First-principles data

formula & symmetry & case & method & remark & substitutional energy [eV] \\
\hline
rock-salt GaTe & Fm-3m & Bi substituting for Ga, 1 in 27 & LDA & doubtful & 0.52 \\